Simulation summary

Within rev-vdW-DF2//r2SCAN+rVV10, the reaction Ru(EtCp)2 → C14H17Ru* + H* (by C-H scission; Ru(EtCp)2 = bis(ethylcyclopentadienyl)ruthenium) at a full inhibitor layer of butanoic acid (bound by nPrCOOH → C4H7O2* + ½ H2; 6.3 per nm²) on bare (0001) face of ruthenium (surface cell area 1.57 nm²) (remark: not checked against measurements; a structure isn't fully relaxed; from a constrained structure, not a true saddle; the inhibitors move aside, over an unknown barrier) is found to have a transition-state energy (relative to the separated reactants) of 4.15 eV, an activation barrier (from the adsorbed state) of 4.64 eV and a shift of the transition-state energy by the inhibitor (inhibited less uninhibited surface, each at its best site) of 5.98 eV.

Within r2SCAN+rVV10, the reaction OH* + aniline → NHPh* + H2O on a-MoO3 with 4.1 OH/nm² (Mo native oxide model) (surface cell area 1.46 nm²) (remark: this method missed its lab check on barriers; one patch of a glass that a learned potential made) is found to have a transition-state energy (relative to the separated reactants) of 0.37 eV.

Within r2SCAN+rVV10, the reaction Ru(PhEt)(Et-chd) → Ru(PhEt)* + Et-chd (Ru(PhEt)(Et-chd) = (1-ethyl-1,4-cyclohexadiene)(ethylbenzene)ruthenium) at a full inhibitor layer of acetic acid (bound by AcOH + OH* → C2H3O2* + H2O; 3.4 per nm²), less one molecule per cell, on amorphous SiO2 with 4.1 OH per nm² (1.45 nm² cell) (remark: not checked against measurements; from a constrained structure, not a true saddle; one patch of a glass that a learned potential made; the constraint may raise the top; the slab has a lower form; the true top may be higher) is found to have a transition-state energy (relative to the separated reactants) of 1.77 eV and a shift of the transition-state energy by the inhibitor (inhibited less uninhibited surface, each at its best site) of 1.47 eV.

The reaction [C4H10O3P]* + Mo(PhEt)2 → [C4H10O3P]Mo(PhEt)* + PhEt (Mo(PhEt)2 = bis(ethylbenzene)molybdenum) at a full inhibitor layer of butylphosphonic acid (bound by BuPO3H2 → PC4H10O3* + ½ H2; 5.9 per nm²), less one molecule per cell, on bare (110) face of molybdenum (surface cell area 1.54 nm²) was studied in r2SCAN+rVV10 (remark: not checked against measurements; from a constrained structure, not a true saddle; its electronic state is in doubt; the reference layer relaxed to a lower form), where its transition-state energy (relative to the separated reactants) equals 4.89 eV and its activation barrier (from the adsorbed state) equals 5.46 eV.

Within r2SCAN+rVV10, the reaction Ru(tmm)(CO)3 → Ru(CO)3* + tmm* (Ru(tmm)(CO)3 = tricarbonyl(trimethylenemethane)ruthenium) at a full inhibitor layer of 1-hexyne (bound by BuCCH → C6H9* + ½ H2; 6.1 per nm²) on bare Cu(111) (1.48 nm² cell) (remark: not checked against measurements; from a constrained structure, not a true saddle; the inhibitors move aside, over an unknown barrier) is found to have a transition-state energy (relative to the separated reactants) of 3.87 eV, an activation barrier (from the adsorbed state) of 4.19 eV and a shift of the transition-state energy by the inhibitor (inhibited less uninhibited surface, each at its best site) of 4.41 eV.

The reaction O-[C4H12NSi]* + Ru(EtCp)2 → O-Ru(EtCp)* + [C4H12NSi]EtCp (Ru(EtCp)2 = bis(ethylcyclopentadienyl)ruthenium) at a full inhibitor layer of bis(dimethylamino)dimethylsilane (bound by SiMe2(NMe2)2 + H* → SiC4H12N* + C2H7N; 3.1 per nm²), less one molecule per cell, on OH-terminated amorphous Ta2O5 (4.7 OH nm⁻²) (surface cell area 1.27 nm²) was studied in r2SCAN+rVV10 (remark: not checked against measurements; from a constrained structure, not a true saddle; one patch of a glass that a learned potential made; the slab has a lower form), where its transition-state energy (relative to the separated reactants) equals 4.22 eV and its activation barrier (from the adsorbed state) equals 4.97 eV.

The reaction [C4H11O3P]* + Ru(tmm)(CO)3 → [C4H11O3P]Ru(tmm)(CO)2* + CO (Ru(tmm)(CO)3 = tricarbonyl(trimethylenemethane)ruthenium) at a full inhibitor layer of butylphosphonic acid (bound by BuPO3H2 + OH* → PC4H10O3* + H2O; 3.3 per nm²) on OH-terminated amorphous HfO2 (6.7 OH nm⁻²) (surface cell area 1.19 nm²) was studied in optB88-vdW//r2SCAN+rVV10 (remark: not checked against measurements; one patch of a glass that a learned potential made), where its transition-state energy (relative to the separated reactants) equals 1.49 eV, its activation barrier (from the adsorbed state) equals 2.26 eV, its reaction energy (from the separated reactants to the adsorbed products) equals 1.11 eV and its reaction energy (from the separated reactants to the separated products) equals 1.29 eV.

The reaction [C2H5O]* + Hf(NMe2)4 → NMe2* + [C2H5O]Hf(NMe2)3 (Hf(NMe2)4 = tetrakis(dimethylamido)hafnium) at a full inhibitor layer of ethanol (bound by EtOH → C2H5O* + ½ H2; 6.7 per nm²) on clean (100)-oriented TiN surface (surface cell area 1.78 nm²) was studied in r2SCAN+rVV10 (remark: not checked against measurements; from a constrained structure, not a true saddle), where its transition-state energy (relative to the separated reactants) equals 3.26 eV and its activation barrier (from the adsorbed state) equals 3.83 eV.

Within rev-vdW-DF2 on r2SCAN+rVV10 geometries, the reaction Ge-S + H2O → Ge-OH + H-S of one molecule with one Ge-S bond in a-GeS2 (attack at Ge 3-fold coordinated by S, leaving S 2-fold coordinated by Ge with a 100° bond angle, one 2.14 Å bond chosen for low TS and product energies) (remark: barely checked against measurements; a learned potential made the glass; probably about 0.2 eV too low, to judge by coupled cluster on molecules; the attacked bond doesn't fully break) is found to have a transition-state energy (relative to the free gas and the empty glass) of -0.06 eV and an activation barrier (from the molecule's lowest state beside the bond) of 1.15 eV.

Within rev-vdW-DF2 on r2SCAN+rVV10 geometries, the reaction Si-Si + NH3 → Si-NH2 + H-Si of one molecule with one Si-Si bond in hydrogenated amorphous silicon, with 10% H (modelled as H12Si108) (at one 2.48 Å bond picked for a low transition state, with the attacked Si bonded to 1 H and 3 Si, and the leaving Si to 4 Si at angles of 101°, 118° and 126° to the bond) (remark: barely checked against measurements; a learned potential made the glass; some cells of the glass have a lower form; probably about 0.2 eV too low, to judge by coupled cluster on molecules; the highest of 2 saddles) is found to have a transition-state energy (relative to the free gas and the empty glass) of 0.31 eV.

The reaction N-H* + Hf(MeCp)2Me2 → N-Hf(MeCp)2Me* + CH4 (Hf(MeCp)2Me2 = dimethylbis(methylcyclopentadienyl)hafnium) at a full inhibitor layer of acetic acid (bound by AcOH + NH2* → C2H3O2* + NH3; 4.3 per nm²) on amorphous Si3N4 with 4.3×10¹⁴ cm⁻² NH2 and 4.3×10¹⁴ cm⁻² NH (surface cell area 1.16 nm²) was studied in optB88-vdW//r2SCAN+rVV10 (remark: not checked against measurements; its edge-sharing tetrahedra may be unusually reactive; one patch of a glass that a learned potential made; the slab has a lower form), where its transition-state energy (relative to the separated reactants) equals 1.52 eV, its activation barrier (from the adsorbed state) equals 2.73 eV and its shift of the transition-state energy by the inhibitor (inhibited less uninhibited surface, each at its best site) equals 1.51 eV.

The reaction O-H* + MoCl5 → O-MoCl4* + HCl on amorphous Si2N2O with 1.7 NH2, 3.4 OH and 3.4 NH per nm² (1.18 nm² cell) was studied in rev-vdW-DF2//r2SCAN+rVV10 (remark: r2SCAN+rVV10 missed its lab check on barriers; its edge-sharing tetrahedra may be unusually reactive; one patch of a glass that a learned potential made; the products lie above the transition state; the saddle may be that of another motion; the slab has a lower form), where its transition-state energy (relative to the separated reactants) equals -0.72 eV and its largest barrier from a minimum on the path itself equals 1.11 eV.